Calculated properties

In3Al2GaSb6 (indium aluminum gallium antimonide) in P31m; DFT-PBEsol; mean atomic volume: 32 Å³ per atom
Ti2TaNbC4 in P4mm, (110) surface, 11.0 Å film; DFT-PBEsol; surface energy per unit area: 1.8 J/m²
H4NI in P4/nmm, sheet, 1 layer; HSE06+D3; theoretical energy gap: 5.4 eV
ordered In0.25Ga0.75P0.75Sb0.25 in Pmm2, Ga_i^0, 32-atom cell; optB86b-vdW; theoretical HOMO-LUMO gap: 0.000 eV